DFT results

crystal & space group & system & theory & remark & result \\
\hline
orthorhombic Cu$_2$HgZrSe$_2$Te$_2$ & Fmm2 & - & AM05 & - & computed smallest direct gap 0.253 eV \\
orthorhombic LaYPt$_2$ & Amm2 & - & PBEsol & without LO-TO splitting & top optical phonon 154 cm⁻¹ \\
monoclinic Sr$_2$AgIn$_3$ & Cm & - & PBEsol & - & volume 27.6 Å³ per atom \\
Hf3S4Se2 & P3m1 & - & rVV10 & - & mean electron mass 0.63 electron masses \\
stannite-type Cu$_2$HgSiTe$_4$ & - & +3% equibiaxial strain in (110), other strain components zero & mBJ & - & computed smallest direct gap 0.306 eV \\
cubic TiCu$_2$Zn & Fm-3m & - & PBEsol & without LO-TO splitting & top optical phonon 262 cm⁻¹ \\
rhombohedral PbWF$_6$ & R-3 & - & PBEsol & doubtful & lattice constant a 5.515 Å; lattice constant c 16.24 Å \\
monoclinic Zn$_6$S$_5$O & Pm & - & PBEsol & - & lowest optical phonon at the zone centre (negative if imaginary) 60.21 cm⁻¹ \\
orthorhombic ZrPt & Pmma & keeping the TiPt lattice & r2SCAN & - & density of states within about 0.2 eV of the Fermi level 0.635 states/eV per atom; mean Fermi velocity 5.273 10⁵ m/s \\
tetragonal MgHgF$_4$ & P4/mmm & - & BLYP & doubtful: the cell is unstable against strain in DFT & elastic constant C11 129.8 GPa; elastic constant C12 105.9 GPa; elastic constant C13 65.68 GPa; elastic constant C33 212.8 GPa; elastic constant C44 -41.81 GPa \\
hexagonal ZrPdSi & P-6m2 & - & PET-OMAD-S (machine-learned potential) & - & bulk modulus 150 GPa \\
tetragonal TlInSeI$_6$ & I-4 & - & PET-MAD-S 1.6 (machine-learned potential) & without LO-TO splitting & top optical phonon 181 cm⁻¹ \\